| compound | space group | system | method | remark | result |
|---|---|---|---|---|---|
| monoclinic As1 Na1 O5 Zr1 | C2/c | - | DFT-HSE06 | - | K0 67 GPa |
| Ti4MoIr3 | I4/mmm | - | PET-OMat-S (machine-learned potential) | - | elastic constant C44 90.05 GPa; Poisson's ratio (Voigt–Reuss–Hill average) 0.322; longitudinal wave velocity of the polycrystalline aggregate 5.221 km s⁻¹; S-wave velocity of the polycrystalline material 2.678 km s⁻¹; elastic Debye temperature θD 360.9 K |
| orthorhombic Ge1 O4 Si1 | Pnc2 | - | DFT-HSE06 | - | volume per atom 8.3 A^3/atom |
| Ti3Ni2Ga | P4/mmm | - | PET-OMat-S (machine-learned potential) | - | elastic constant C44 62.41 GPa; Poisson's ratio (Voigt–Reuss–Hill average) 0.359; longitudinal wave velocity of the polycrystalline aggregate 5.353 km s⁻¹; S-wave velocity of the polycrystalline material 2.513 km s⁻¹; elastic Debye temperature θD 346.6 K |
| Sb2SSeTe | P21/m | - | HSE06+D3(BJ) | - | volume per atom 26.8 A^3/atom |
| trigonal Mg1 O6 Se1 Sn1 | P312 | - | SevenNet-l3i5 (machine-learned potential) | - | K0 111 GPa |
| tetragonal Al4 Nb1 Ru5 | P4/mmm | - | DFT-r2SCAN | - | D_calc 8.468 g cm⁻³; average nearest-neighbor distance 2.603 angstrom; lattice parameter a 3.043 angstrom; unit cell dimension c 14.96 angstrom; mean distance between the niobium site and the 8 closest atoms 2.653 angstrom |
| V3Nb5 | P4/mmm | on the lattice of V3Mo5 | DFT-r2SCAN | - | near-Fermi-level density of states (DOS, window half-width ≈ 0.2 eV) 1.417 states/eV per atom |
| orthorhombic Ca1 O4 V1 Zn1 | Imma | - | PET-OMat-S (machine-learned potential) | - | Hill shear modulus 39.40 GPa; Young's modulus (Voigt–Reuss–Hill average) 100.7 GPa; highest Γ-point phonon frequency of the simulation cell 701.0 1/cm; Poisson's ratio (Voigt–Reuss–Hill average) 0.278; longitudinal wave velocity of the polycrystalline aggregate 5.604 km s⁻¹; S-wave velocity of the polycrystalline material 3.108 km s⁻¹ |
| tetragonal C1 Co2 Ni1 Sc1 | P4/mmm | - | DFT-HSE06 | - | volume per atom 10.9 A^3/atom |
| tetragonal Ba2 In1 Sr1 | P4mm | - | PET-OMAD-S (machine-learned potential) | - | volume per atom 45.6 A^3/atom |
| tetragonal copper(I) tetraiodomercurate(II) (Cu₂HgI₄) | P4̄2m | - | DFT-PBEsol | without LO-TO splitting | maximum zone-center phonon frequency (no LO-TO splitting) 150 1/cm |